| compound | symmetry | case | theory | remark | result |
|---|---|---|---|---|---|
| NbWS3Se | Pm | neutral Nb vacancy, 36-atom cell | GFN1-xTB (tight binding) | - | electronic DOS in a window of about ±0.4 eV centered on the Fermi energy 0.551 states/eV per atom |
| tetragonal ErPdAsP | P4/nmm, no. 129 | - | v2-sregTM | - | electronic DOS in a window of about ±0.4 eV centered on the Fermi energy 1.004 states/eV per atom; spin polarisation of the electronic states near the Fermi level -35.16 %; maximum local spin moment 2.773 μB |
| tetragonal MgFe2Pd9 | P4/mmm, no. 123 | neutral Pd_Mg, 48-atom supercell | DFT-PBEsol | - | electronic DOS in a window of about ±0.4 eV centered on the Fermi energy 0.915 states/eV per atom; spin polarisation of the electronic states near the Fermi level -27.10 %; net spin magnetic moment per cell 34.3 μB; maximum local spin moment 3.284 μB |
| CoNiInSb | Pmma | neutral In-on-Sb antisite, 32-atom cell | HSE03 | - | electronic DOS in a window of about ±0.4 eV centered on the Fermi energy 0.358 states/eV per atom; spin polarisation of the electronic states near the Fermi level 1.97 %; net spin magnetic moment per cell 10.99 μB; maximum local spin moment 1.711 μB |
| Ti4BiN2S | P-6m2 | - | DFT (r2SCAN) | - | electronic DOS in a window of about ±0.4 eV centered on the Fermi energy 0.500 states/eV per atom |
| hexagonal Ru4Pt | P63/mmc, no. 194 | - | r2SCAN+SOC | - | electronic DOS in a window of about ±0.4 eV centered on the Fermi energy 0.912 states/eV per atom |
| orthorhombic Ca5Ir2Bi | Fmmm, no. 69 | neutral Vac_Ir, 32-atom supercell | N12 | - | electronic DOS in a window of about ±0.4 eV centered on the Fermi energy 0.490 states/eV per atom |
| orthorhombic LaPd4Al | Cmmm, no. 65 | Ba_La, substitution level 1/6 | r2SCAN+SOC | - | electronic DOS in a window of about ±0.4 eV centered on the Fermi energy 0.322 states/eV per atom |
| tetragonal PtNi3Si2 | P4mm, no. 99 | Al_Si (next to 5 Ni and 4 Pt), substitution level 1/8 | DFT-PBEsol | - | electronic DOS in a window of about ±0.4 eV centered on the Fermi energy 0.223 states/eV per atom |
| HfTaC2 | R-3m | neutral Hf vacancy, 28-atom cell | rSCAN | - | electronic DOS in a window of about ±0.4 eV centered on the Fermi energy 0.185 states/eV per atom |
| orthorhombic Ti3MoCo2Si3 | Amm2, no. 38 | - | BEEF-vdW | - | electronic DOS in a window of about ±0.4 eV centered on the Fermi energy 0.612 states/eV per atom |
| orthorhombic HfZr2TiSi8 | Amm2, no. 38 | W_Zr, substitution level 1/8 | hybrid DFT (HSE06) | - | electronic DOS in a window of about ±0.4 eV centered on the Fermi energy 0.259 states/eV per atom |
| monoclinic Ca4PdIn | C2/c, no. 15 | - | MGGAC | - | electronic DOS in a window of about ±0.4 eV centered on the Fermi energy 0.575 states/eV per atom |
| orthorhombic Ru2CuAl3 | Pmma, no. 51 | - | hybrid DFT (HSE06) | - | electronic DOS in a window of about ±0.4 eV centered on the Fermi energy 0.335 states/eV per atom |
| Zr4AlN2 | Cmcm | - | MS-PBEl | - | electronic DOS in a window of about ±0.4 eV centered on the Fermi energy 0.399 states/eV per atom |
| tetragonal Ti2MnPt2PdAl2 | P-4m2, no. 115 | neutral Vac_Al, 32-atom supercell | hybrid DFT (HSE06) | - | electronic DOS in a window of about ±0.4 eV centered on the Fermi energy 0.365 states/eV per atom |
| hexagonal ZrPt3Al2 | P63/mmc, no. 194 | Ni_Al, substitution level 1/12 | DFT-PBEsol | - | electronic DOS in a window of about ±0.4 eV centered on the Fermi energy 0.420 states/eV per atom |
| hexagonal Ti5Ge3 | P63/mcm, no. 193 | La_Ti (15-fold site), substitution level 1/20 | hybrid DFT (HSE06) | - | electronic DOS in a window of about ±0.4 eV centered on the Fermi energy 0.470 states/eV per atom |
| fcc iron | Fm-3m, no. 225 | Sb_Fe, substitution level 1/27 | DFT-PBEsol | doubtful | electronic DOS in a window of about ±0.4 eV centered on the Fermi energy 1.348 states/eV per atom; spin polarisation of the electronic states near the Fermi level 0.55 %; net spin magnetic moment per cell 9.204 μB; maximum local spin moment 1.424 μB |
| La3Ti4O12 | Amm2 | neutral O vacancy (site 4 of 5), 38-atom cell | hybrid DFT (HSE06) | - | electronic DOS in a window of about ±0.4 eV centered on the Fermi energy 0.230 states/eV per atom |
| rhombohedral ordered Ba0.5Sr0.5Zn | R3m, no. 160 | - | hybrid DFT (HSE06) | - | electronic DOS in a window of about ±0.4 eV centered on the Fermi energy 0.824 states/eV per atom |
| monoclinic Zr2PdGe2 | C2/m, no. 12 | neutral Vac_Zr (15-fold site), 30-atom supercell | rev-vdW-DF2 | - | electronic DOS in a window of about ±0.4 eV centered on the Fermi energy 0.522 states/eV per atom |
| tetragonal BaAuZn2Si | I4mm, no. 107 | Al_Zn, substitution level 1/10 | DFT-PBEsol | - | electronic DOS in a window of about ±0.4 eV centered on the Fermi energy 0.388 states/eV per atom |
| tetragonal WMo14Al | P4/mmm, no. 123 | neutral Vac_Mo (site 3 of 5), 32-atom supercell | v2-sregTM | - | electronic DOS in a window of about ±0.4 eV centered on the Fermi energy 0.721 states/eV per atom |